HSE06 run on BaSb2O4 (C2/m) finished: calculated band gap = 4.07 eV
r²SCAN+U run on Mn2Ta2O7 (C2/m) finished: elastic constant (C46) = 3.5 GPa
r²SCAN run on YGeSe (P4/nmm) finished: elastic constant (C11) = 160 GPa, elastic constant (C12) = 45.6 GPa, elastic constant (C13) = 42.7 GPa, elastic constant (C33) = 121 GPa, elastic constant (C44) = 35.4 GPa, elastic constant (C66) = 74.2 GPa
r²SCAN run on Sr2CaRh2 (Immm) finished: quadrupole coupling size (Ca) = 4.84 MHz, highest NQR line (Ca) = 0.999 MHz, field gradient Vzz (Rh) = 2.28 ×10²¹ V/m², field gradient's asymmetry (Rh) = 0.67
r²SCAN+U+rVV10 run on K2VCl6 (Immm) finished: net magnetic moment = 0.11 μB per atom
r²SCAN run on RbLiMoO4 (Cc) finished: shear modulus = 13.8 GPa, Young's modulus = 34.5 GPa, Poisson ratio = 0.25, density = 3.25 g/cm³, hydrostatic bulk modulus = 22.9 GPa, universal anisotropy index = 0.33
r²SCAN run on Rh3Zn3Sb (R-3m) finished: nearest neighbours (Rh–Zn) = 2.60 Å, nearest neighbours (Rh–Sb) = 2.62 Å
r²SCAN+rVV10 run on Sr8As5Cl (I-4) finished: mean Bader charge (Sr) = 1.39 e, mean Bader charge (As) = -2.03 e, mean Bader charge (Cl) = -0.93 e
r²SCAN+rVV10 run on BaAu2GeSeS3 (P1) finished: nearest neighbours (Ge–S) = 2.24 Å, nearest neighbours (Au–S) = 2.32 Å, nearest neighbours (Ge–Se) = 2.37 Å, nearest neighbours (Ba–S) = 3.25 Å
r²SCAN run on Sc2TaPt9 (P4/mmm) finished: states at the Fermi level = 0.32 per eV per atom
r²SCAN run on LaFe6Si6 (P6/mmm) finished: wavelength (dip in reflectance) = 650 nm, reflectance (dip in reflectance) = 47 %
r²SCAN run on KLuGe2O6 (C2/c) finished: electrons per atom (filled shells, K 3p) = 6.0, band centre from the valence band top (filled shells, K 3p) = -10.88 eV, electrons per atom (filled shells, Lu 5d) = 1.2, band centre from the valence band top (filled shells, Lu 5d) = -2.59 eV, electrons per atom (filled shells, Lu 4f) = 14, band centre from the valence band top (filled shells, Lu 4f) = -1.31 eV